Simulation summary

Nb2O5 (Pmm2), +1% biaxial strain in the (010) plane, other dimensions held by DFT-LDA => hole effective mass mh* harmonically averaged over directions 1.879 m0
rhombohedral MnZnTe2 (R-3m, No. 166), uniaxial [0001] strain of +2.4%, laterally clamped by DFT (PBEsol) => near-Fermi-level density of states (DOS, window half-width ≈ 0.2 eV) 0.513 states/eV per atom, mean magnitude of the group velocity on the Fermi surface 4.902 10⁵ m/s, spin polarization near EF 0.55 %, max. atomic spin moment ms 3.625 μ_B, elastic strain energy 3.960 meV/atom, uniaxial normal stress (compression negative) 2.341 GPa